Computed values

| Compound | Case | Theory | Remark | Result |
|---|---|---|---|---|
| gallium zinc oxide (amorphous, 5 Ga per 1 Zn) | Ga atom (bonded to 6 O; 3.94 Å from the defect) at interstitial H (charge -1; as a hydroxyl; nearest metals Zn at 2.2 Å, Ga at 2.6 Å, Ga at 2.7 Å, Ga at 2.8 Å and Ga at 2.9 Å) | HSE06 on r2SCAN geometries | such values missed their lab check; a learned potential made the glass; metals trap two of the electrons; includes a lasting rearrangement of the glass | ⁷¹Ga NMR quadrupolar coupling parameter C_Q 21.7 MHz |
| amorphous In-Ga-Zn oxide (In:Ga:Zn = 1:4:1) | Ga atom (bonded to 5 O; 3.08 Å from the defect) at interstitial H (charge -1; as H on metal; nearest metals Ga at 1.6 Å, Zn at 2.7 Å, Ga at 3.1 Å, Ga at 3.2 Å and Zn at 3.3 Å) | r2SCAN | such values missed their lab check; a learned potential made the glass; usually not the lowest form at this charge | ⁷¹Ga NMR quadrupolar coupling parameter C_Q -15.3 MHz; electric field gradient asymmetry parameter 0.72 |